DFT results

According to DFT-PBE, Gd2S3 (P42/nmc) has a largest local moment of 6.91 μ_B, a magnetisation μ_0M of 0.00 T and a magnetic energy difference ΔE = E_other − E_FM (lowest-energy other order) of -2 meV per magnetic atom.

At the DFT-r2SCAN level, NbW3O8 (P1) (remark: the magnetic order is undecided) shows a largest local moment of 0.16 μ_B, a magnetisation μ_0M of 0.00 T, a Fermi-level spin polarization magnitude of 0.0 % and a magnetic energy difference ΔE = E_other − E_FM (lowest-energy other order) of -3.1 meV per magnetic atom.

At the r2SCAN+U level, ScV3O5 (Cm) (remark: the magnetic order is undecided) shows a largest local moment of 2.05 μ_B, a magnetisation μ_0M of 0.00 T and a magnetic energy difference ΔE = E_other − E_FM (lowest-energy other order) of -218.4 meV per magnetic atom.

At the DFT-PBE level, Zr4CrSi3 (I4/mcm) shows a largest local moment of 1.35 μ_B, a magnetisation μ_0M of 0.00 T, a Fermi-level spin polarization magnitude of 0.0 % and a magnetic energy difference ΔE = E_other − E_FM (lowest-energy other order) of -7 meV per magnetic atom.

At the DFT-r2SCAN level, CaTiAsH (P4/nmm) (remark: the magnetic order is undecided) shows a largest local moment of 0.40 μ_B, a magnetisation μ_0M of 0.00 T, a Fermi-level spin polarization magnitude of 0.0 % and a magnetic energy difference ΔE = E_other − E_FM (lowest-energy other order) of -2 meV per magnetic atom.

According to r2SCAN+rVV10, GdI2 (P63/mmc) has a largest local moment of 7.41 μ_B, a magnetisation μ_0M of 0.00 T and a magnetic energy difference ΔE = E_other − E_FM (lowest-energy other order) of 0.0 meV per magnetic atom. Experiment gives GdI2 (P63/mmc) a saturation moment per atom of 2.44 μB (bulk).

According to r2SCAN+rVV10, RbCuBr3 (Pbcn) has a largest local moment of 0.49 μ_B, a magnetisation μ_0M of 0.00 T and a magnetic energy difference ΔE = E_other − E_FM (lowest-energy other order) of -11 meV per magnetic atom.

According to DFT-r2SCAN, VFeSb (Cmcm) has a largest local moment of 2.40 μ_B, a magnetisation μ_0M of 0.00 T, a Fermi-level spin polarization magnitude of 0.0 % and a magnetic energy difference ΔE = E_other − E_FM (lowest-energy other order) of -85 meV per magnetic atom.

According to DFT-r2SCAN, Sr4CoFeN4 (Cm) has a largest local moment of 2.46 μ_B, a magnetisation μ_0M of 0.00 T and a magnetic energy difference ΔE = E_other − E_FM (lowest-energy other order) of -179 meV per magnetic atom.

At the r2SCAN+U level, VO (P-6m2) shows a largest local moment of 2.14 μ_B, a magnetisation μ_0M of 0.00 T and a magnetic energy difference ΔE = E_other − E_FM (lowest-energy other order) of -425 meV per magnetic atom.

At the DFT-r2SCAN level, TiVZnGa (F-43m) shows a largest local moment of 2.48 μ_B, a magnetisation μ_0M of 0.76 T, a Fermi-level spin polarization magnitude of 90 % and a magnetic energy difference ΔE = E_other − E_FM (lowest-energy other order) of 50.6 meV per magnetic atom.

According to DFT-r2SCAN, Rb2LiEuCl6 (Fm-3m) (remark: the magnetic order is undecided) has a largest local moment of 6.12 μ_B, a magnetisation μ_0M of 0.25 T and a magnetic energy difference ΔE = E_other − E_FM (lowest-energy other order) of 0.0 meV per magnetic atom.

According to DFT-r2SCAN, La2Fe5Ni12 (C2/m) has a largest local moment of 3.06 μ_B, a magnetisation μ_0M of 0.94 T, a Fermi-level spin polarization magnitude of 54 % and a magnetic energy difference ΔE = E_other − E_FM (lowest-energy other order) of 32 meV per magnetic atom.

At the DFT-r2SCAN level, NbMoO4 (P21) (remark: the magnetic order is undecided) shows a largest local moment of 0.49 μ_B, a magnetisation μ_0M of 0.00 T, a Fermi-level spin polarization magnitude of 0.0 % and a magnetic energy difference ΔE = E_other − E_FM (lowest-energy other order) of -3 meV per magnetic atom.

According to DFT-PBE, LaMnN2 (I-42d) has a largest local moment of 2.21 μ_B, a magnetisation μ_0M of 0.00 T, a Fermi-level spin polarization magnitude of 0.0 % and a magnetic energy difference ΔE = E_other − E_FM (lowest-energy other order) of -162 meV per magnetic atom.

At the DFT-r2SCAN level, LuMn6Ga2Sn4 (P6/mmm) shows a largest local moment of 3.54 μ_B, a magnetisation μ_0M of 0.00 T, a Fermi-level spin polarization magnitude of 0.0 % and a magnetic energy difference ΔE = E_other − E_FM (lowest-energy other order) of -5 meV per magnetic atom.

According to r2SCAN+U, KVWCl6 (P3) has a largest local moment of 2.42 μ_B, a magnetisation μ_0M of 0.00 T and a magnetic energy difference ΔE = E_other − E_FM (lowest-energy other order) of -155 meV per magnetic atom.

At the DFT-PBE level, Cs5GdO4 (C2) shows a largest local moment of 6.74 μ_B, a magnetisation μ_0M of 0.27 T and a magnetic energy difference ΔE = E_other − E_FM (lowest-energy other order) of 0.0 meV per magnetic atom.

According to DFT-r2SCAN, Cs2NiAs2 (I4/mmm) (remark: the magnetic order is undecided) has a largest local moment of 0.26 μ_B, a magnetisation μ_0M of 0.00 T, a Fermi-level spin polarization magnitude of 0.0 % and a magnetic energy difference ΔE = E_other − E_FM (lowest-energy other order) of -3 meV per magnetic atom.

According to DFT-r2SCAN, ZrTiSi (I4/mmm) has a largest local moment of 0.69 μ_B, a magnetisation μ_0M of 0.00 T, a Fermi-level spin polarization magnitude of 0.0 % and a magnetic energy difference ΔE = E_other − E_FM (lowest-energy other order) of -10 meV per magnetic atom.

According to DFT-r2SCAN, CaGdZn2Ge2 (P-3m1) has a largest local moment of 7.15 μ_B, a magnetisation μ_0M of 0.68 T, a Fermi-level spin polarization magnitude of 6 % and a magnetic energy difference ΔE = E_other − E_FM (lowest-energy other order) of 4.3 meV per magnetic atom.

According to DFT-PBE, EuTa2O6 (C2/m) has a largest local moment of 6.59 μ_B, a magnetisation μ_0M of 0.61 T, a Fermi-level spin polarization magnitude of 83 % and a magnetic energy difference ΔE = E_other − E_FM (lowest-energy other order) of 1 meV per magnetic atom.

According to DFT-r2SCAN, Cu4MnS4 (I-42m) has a largest local moment of 3.44 μ_B, a magnetisation μ_0M of 0.23 T, a Fermi-level spin polarization magnitude of 100 % and a magnetic energy difference ΔE = E_other − E_FM (lowest-energy other order) of 37 meV per magnetic atom.

According to r2SCAN+U+rVV10, VReBr6 (P-31m) has a largest local moment of 2.35 μ_B and a magnetisation μ_0M of 0.00 T.